Calculated properties

compound & space group & system & functional & remark & (+/0) defect level above the top of the valence band [eV] \\
\hline
monoclinic HfO2 & P21/c & Ca on Hf's site next to Ti on Hf's site & PBE0 & the host may rearrange around Ca_Hf–Ti_Hf(+1); the host may rearrange around Ca_Hf–Ti_Hf(0) & 0.77 \\